First-principles data

With r2SCAN+rVV10, we obtain for tetragonal ZnMnGa4Se8 (P-4, No. 81) a bulk modulus of 44 GPa.